Q: What does r2SCAN+rVV10 give for ZnSb₂ (I4₁/amd)?
A: The E_f is -0.04 eV atom⁻¹.

Q: What does r2SCAN give for Sc₂CN (R3̄m)?
A: The E_f is -1.19 eV atom⁻¹.

Task: estimate the r2SCAN+rVV10 result for Rb₂MoSe₄ (Pnma).
Answer: E_f -0.97 eV atom⁻¹

Q: What does r2SCAN give for MgAg₃ (Imma)?
A: The E_f is -0.11 eV atom⁻¹.

Task: estimate the r2SCAN+D4 result for Y₂GeTe₇ (Pm).
Answer: E_f -0.79 eV atom⁻¹

Q: What does r2SCAN+rVV10 give for BiOAt (Pnma)?
A: The E_f is -0.90 eV atom⁻¹.

Q: What does r2SCAN give for Li₇Mg₄N₅ (R3̄m)?
A: The E_f is -0.64 eV atom⁻¹.

Task: estimate the r2SCAN result for ScHfBTe (P6₃mc).
Answer: E_f -0.84 eV atom⁻¹

Q: What does HSE06 give for sodium antimony disulfide (P4₁22)?
A: The E_f is -0.73 eV atom⁻¹.

Q: What does r2SCAN+rVV10 give for GaGeS (R3̄m)?
A: The E_f is -0.47 eV atom⁻¹.

Q: What does r2SCAN give for yttrium trifluoride (P6₃/m)?
A: The E_f is -4.47 eV atom⁻¹.
When YF3 (Pnma) is measured, the formation enthalpy is -1718.8 kJ/mol (298 K).

Task: estimate the r2SCAN result for Li₅Ca (P6/mmm).
Answer: E_f 0.02 eV atom⁻¹